DFT results

| Compound | Space group | System | Theory | Remark | Result |
|---|---|---|---|---|---|
| PbGe | P6₃mc, #186 | +1.5% biaxial strain in the (11-20) plane, other dimensions held | LAK | - | theoretical bandgap energy 0.00 eV |
| boron phosphide (BP) | - | 2D sheet | DFT (r2SCAN) | - | wavenumber of the lowest-lying optical phonon at the Brillouin zone centre (negative if imaginary) 306.5 cm^-1 |
| VPbCuF₇ | C2, #5 | - | PBE+U | - | magnetic moment per atom 0.30 Bohr magnetons per atom |
| orthorhombic strontium hafnate | Pnma, #62 | - | DFT (PBEsol) | - | average volume per atom 13.5 Å³/atom |
| TaSiGe | F222 | - | DFT (r2SCAN) | - | enthalpy of formation -0.26 eV per atom |
| rock-salt aluminum phosphide | - | - | WC | doubtful: it includes the strain energy of another functional's geometry | energy relative to wurtzite 219.7 meV per atom |
| ZnSnTe₂ | P6̄m2, #187 | - | rev-vdW-DF2 | - | theoretical bandgap energy 0.33 eV |
| Sn₂SrCaO₆ | P4/mmm, #123 | - | MACE-MPA-0+D3(BJ) (machine-learned potential) | - | average volume per atom 13.4 Å³/atom |
| CaBaF₄ | P4/mmm, #123 | +3% biaxial strain in the (001) plane | DFT-LDA | - | theoretical bandgap energy 6.07 eV |
| TiZrSe₄ | P4̄m2, #115 | at 1.5 GPa | optB86b-vdW | doubtful | electronic density of states near the Fermi level (within about 0.2 eV) 0.122 states/eV per atom |
| hexagonal gadolinium oxide | - | - | r2SCAN+rVV10 | - | maximum spin magnetic moment on a single atom 6.751 Bohr magnetons |
| InSbTe₃ | Cm, #8 | at 2 GPa | DFT (PBEsol) | - | longest In bond length in the first coordination shell 2.848 Å; volume change -9.408 % |
| MgCd2ZnO4 | Pm | -0.8% biaxial strain in the (100) plane | PBE+D4 | - | theoretical Eg (direct) 0.517 eV |
| AlGa5P6 | Cm | -1% biaxial strain in the (100) plane | DFT (PBE) | - | theoretical bandgap energy 1.59 eV |
| TiZrHfN₃ | P6̄m2, #187 | -0.5% biaxial strain in the (0001) plane | PET-OMAD-S (machine-learned potential) | - | E_strained − E_unstrained 0.935 meV per atom; average in-plane stress (tensile positive) -2.792 GPa |
| SnMgO₂ | Imma, #74 | -3.6% uniaxial strain along [010] | PBE+D3(BJ) | doubtful | hole effective mass (harmonic mean over directions) 0.635 m_e |